Au6RhZr2 (space group C2/m, no. 12) / PET-OMAD-S (machine-learned potential) / cell volume per atom: 17.2 Å^3/atom
cubic SrTiO3 (space group Pm-3m), Ir substituting for Ti, 1 in 8 / vdW-DF-cx / total spin moment per cell: 1 μ_B / largest local magnetic moment (spin contribution): 0.550 μ_B
Li2RbCs3Sb2 (space group Pm, no. 6) / LDA (remark: doubtful: it includes the strain energy of another functional's geometry) / E_mix (ref. Cs2LiSb and Rb2LiSb, both Cmcm): 2.61 meV atom⁻¹
In7AlP8 (space group Fmm2) / PBEsol / theoretical widest band gap in the vicinity of the Fermi level: 0.850 eV / theoretical energy gap between occupied and unoccupied states: 0.850 eV
Ba2MgAg3Zn4 (space group P-4m2), neutral Ag interstitial, 30-atom cell / PBEsol / near-Fermi-level density of states (DOS, window half-width ≈ 0.4 eV): 0.538 states/eV per atom
AuPd8Y3 (space group Cm, no. 8), Ag_Pd center (site 4 of 4), 1 in every 24 substituted / AM05 (remark: doubtful: the cells may differ in a second way, such as a distortion that only some of them made, so their differences needn't come from the stated change) / near-Fermi-level density of states (DOS, window half-width ≈ 0.4 eV): 0.484 states/eV per atom
CrAl12, (001) film, about 8 Å thick, with Ga for the outermost Al / rMS-RPBEl (remark: doubtful) / total magnetic moment per atom: 0.09 μ_B/atom
RuTi3Sc2Li2O12 (space group P1, no. 1) / r²SCAN / cell volume per atom: 10.3 Å^3/atom
Al3NiY3Ge2 (space group P31m, no. 157) / r²SCAN / near-Fermi-level density of states (DOS, window half-width ≈ 0.4 eV): 0.431 states/eV per atom
Zn3Cu2Au4, film with its surfaces parallel to the (001) planes, ≈12-Å-thick layer with the outermost Au substituted by Ag, indices in the ordered crystal's lattice basis / PBEsol / mean nearest-neighbour (NN) spacing: 2.611 Å / separation of the outermost nuclei along the surface normal: 9.653 Å / minimum distance d_min from a substitution site to any atom in the rest of the slab: 2.646 Å
9R-BaRuO3 (space group R-3m), As substituting for Ru (site 2 of 2), 1 in 6 / r²SCAN / near-Fermi-level density of states (DOS, window half-width ≈ 0.4 eV): 0.526 states/eV per atom
RhZnF6 (space group R-3, no. 148), (10-10) surface plane, film thickness 5.8 Å / PBEsol / electron affinity χ: 7.85 eV